Computed values

With optB88-vdW, we obtain for PtRhFeV (space group Pmmm) (uniaxial [001] strain of +1%, laterally clamped) (remark: doubtful) a magnetic moment of 0.43 μB/atom.
Calculations on Al2Cu4HfCa (space group P-6m2) with PBEsol (remark: without LO-TO splitting) yield a highest zone-center phonon of 322 cm-1.
With HSE06, we obtain for W3Mo (space group Immm) ((010) in-plane biaxial strain of -2%) a calculated band gap of 0.00 eV.
Calculations on La3SbBiAs (space group C2/c) (under 1.5 GPa) with r2SCAN yield a lattice constant a of 7.890 Å, a lattice constant b of 13.62 Å, a lattice constant c of 7.839 Å, a density of 6.871 g/cm³, a mean distance to the nearest neighbour of 3.153 Å and a shortest distance from Bi to its first shell of neighbours of 3.226 Å.
Calculations on Ta2LiRbO6 (space group Pmm2) with PBEsol yield a formation energy of -2.70 eV/atom.
With PBEsol, we obtain for NaAu3ZrSe4 (space group P-43m) a formation energy of -0.58 eV/atom.
With HSE06+BSE, we obtain for delafossite copper(I) aluminate (space group R-3m) (uniaxial strain ∥ [0001]: +1%) a binding energy of the lowest direct exciton of 0.655 eV, an energy of the lowest bright exciton of 3.598 eV and a refractive index at 589 nm with excitons of 2.468.
Calculations on BiAgSrBa (space group F-43m) ((111) in-plane biaxial strain of +4.5%) with r2SCAN yield a lowest optical phonon at the zone centre (negative if imaginary) of 36.84 cm⁻¹.
With mBEEF, we obtain for Cs2Sr2PBi (space group P4mm) an electron effective mass of 0.24 m_e.
Calculations on Pb3CdS2Se2 (space group R3m) (-4.5% uniaxial strain along [11-20], other dimensions held) with PBEsol yield a lowest optical phonon at the zone centre (negative if imaginary) of 43.04 cm⁻¹.
With PBEsol, we obtain for HgZn4Te5 (space group I-4m2) a calculated band gap of 0.68 eV.
Calculations on Al3Rh2IrRu3Ti3 (space group Imm2) with PET-OMat-S (machine-learned potential) yield a volume of 14.1 Å³/atom.
With SevenNet-l3i5 (machine-learned potential), we obtain for Au3Sc4 (space group R-3m) a volume of 21.6 Å³/atom.
Calculations on Pd2VTaSi4 (space group P4/mmm) with LAK yield a density of states within about 0.2 eV of the Fermi level of 0.476 states/eV per atom.
Calculations on In4Sb3P (space group Cm) with HISS yield a calculated smallest direct gap of 0.391 eV.
Calculations on MgLu3N (space group Pm-3m) with PET-OMAD-S (machine-learned potential) yield a formation energy of -0.75 eV/atom.
Calculations on corundum-type V2O3 (space group R-3c) (-1.2% biaxial strain in the (10-10) plane) with PBEsol+DMFT yield a largest lasting moment of a d shell in the paramagnet of 1.618 μB, a largest instantaneous moment of a d shell of 2.057 μB and a mass enhancement of the quasiparticles of 4.748.
Calculations on CaBi2O6 (space group P-31m) with BLYP+D3(BJ) (remark: doubtful: it relaxed to a cell whose proportions differ from the given one's by over 8%) yield an elastic Debye temperature of 319.1 K.
Calculations on ZnZr2Ge (space group P4/mmm) with MACE-MPA-0 (machine-learned potential) (remark: without LO-TO splitting) yield a highest zone-center phonon of 206 cm-1.
Calculations on GaCu2Rh (space group P4/mmm) with SCAN yield a volume of 12.6 Å³/atom.
Calculations on CoCuAl (space group P4/nmm) with SCAN yield a magnetic moment of 0.48 μB/atom.
Calculations on Ag2AsPN4 (space group I-4) with HSE06 yield a volume of 11.8 Å³/atom.
With HSE06, we obtain for bismuth orthoniobate (space group Cmc2_1) a formation energy of -2.12 eV/atom.
Calculations on ZnMgS2 (space group P3m1) (uniaxial strain ∥ [1-100]: +3%) with PBEsol yield an energy relative to the unstrained cell of 3.962 meV/atom and a uniaxial stress, positive in tension of 2.061 GPa.
Calculations on AgYBaSTe2 (space group Cmcm) with PET-OMAD-S (machine-learned potential) yield a shear modulus (Hill average) of 26.64 GPa, a Young's modulus (Hill average) of 66.62 GPa, a highest zone-centre vibration of the computed cell of 243.4 cm⁻¹, a Poisson's ratio (Hill average) of 0.250, a longitudinal speed of sound in a polycrystal of 3.614 km/s and a transverse speed of sound in a polycrystal of 2.086 km/s.
Calculations on Y2Ni2Te (space group P-6m2) (+1% biaxial strain in the (0001) plane) with PBEsol yield a calculated band gap of 0.00 eV.
Calculations on ZrS2Br2 (space group C2/m) ((001) in-plane biaxial strain of +1%) with r²SCAN+D3(BJ) yield a volume of 26.8 Å³/atom.
With r2SCAN, we obtain for MoLuO4Cl (space group P-1) a calculated smallest direct gap of 3.498 eV.
Calculations on LiRb2CsF4 (space group Imm2) with r2SCAN yield a volume of 20.2 Å³/atom.
With HSE06, we obtain for LuYCsF7 (space group Amm2) a calculated band gap of 8.86 eV.
Calculations on LaCd2S3 (space group P-3m1) with PBEsol yield a formation energy of -1.04 eV/atom.
With PBEsol, we obtain for ZrNbCN (space group Pmma) a density of states within about 0.2 eV of the Fermi level of 0.237 states/eV per atom, a shear modulus (Hill average) of 158.6 GPa, a Young's modulus (Hill average) of 401.2 GPa, a Poisson's ratio (Hill average) of 0.265, a longitudinal speed of sound in a polycrystal of 8.053 km/s and a transverse speed of sound in a polycrystal of 4.553 km/s.